DFT results

Q: What does r2SCAN give for LuAl3C3 [P63/mmc]?
A: The shear modulus μ is 152 GPa and the E-modulus is 353 GPa.

Task: estimate the r2SCAN result for a (151)-oriented PtCoTi surface [Cmcm].
Answer: surface energy 2.16 J/m²

Q: What does r2SCAN give for Dy2Ir2Zn [Immm] (remark: 4f moments left out)?
A: The total magnetic moment per atom is 0.00 Bohr magnetons per atom.

Task: estimate the r2SCAN result for the (121) surface of Ni2Pt3 [P-1].
Answer: electron work function 5.26 eV

Task: estimate the r²SCAN+rVV10 result for Ga2AuCuTe2Se2 [C2].
Answer: density 6.63 g/cc, formation energy with respect to competing phases 77 meV/atom and cohesive energy 3.39 eV/atom

Task: estimate the r2SCAN result for Pt4Rh5 [I4/mmm].
Answer: density 16.48 g/cc, formation energy with respect to competing phases 4 meV/atom, cohesive energy 5.55 eV/atom and DOS at the Fermi level 1.63 per eV per atom

Q: What does a fit to the RPA's screening (on r²SCAN's bands) give for cadmium germanium nitride [Pmc2_1]?
A: The screening parameter μ is 1.39 Å⁻¹.

Task: estimate the RPA, on RPBE's structures result for the (001) surface of ZrVGe [P4/nmm] (sites: 2).
Answer: RPA adsorption energy of CO -1.46 eV

Task: estimate the r²SCAN+rVV10 result for Ca2(Se2O5)(SeO3) [P-1].
Answer: shear modulus μ 25 GPa and E-modulus 63 GPa

Q: What does r²SCAN+rVV10 give for a Vac_Sc× center in ScYSe2 [R-3m] (under scandium-rich conditions)?
A: The energy of formation is 0.32 eV.

Q: What does r²SCAN+U give for FeCdMg14Si8O32 [P-1] (remark: the magnetic order is undecided)?
A: The total magnetic moment per atom is 0.07 Bohr magnetons per atom.

Task: estimate the r2SCAN result for a (101)-oriented Al2CoFe surface [P4/mmm].
Answer: electron work function 4.46 eV

Task: estimate the r²SCAN+rVV10 result for potassium aluminum molybdate [P-3m1].
Answer: conduction-band density of states effective mass 14.32 m₀, DOS effective mass md* for holes 5.06 m₀, smallest splitting between the lowest and next conduction bands near the conduction band minimum 0.00 eV, electron effective mass in the lightest direction 5.23 m₀, heaviest principal electron mass 11.2 m₀ and magnitude of the exchange splitting of the conduction band edge 0.00 eV

Task: estimate the an optimally tuned hybrid (PBE-based, with a spin-orbit correction) result for delafossite NbCuN2.
Answer: calculated smallest vertical gap minus fundamental gap at the optimally tuned hybrid level 0.34 eV

Task: estimate the r2SCAN result for TiSrSi3O9 [P-6c2].
Answer: bulk modulus B0 122 GPa

Q: What does r2SCAN give for Mo2Ta5 [C2/m]?
A: The average volume per atom is 17.3 Å³ per atom.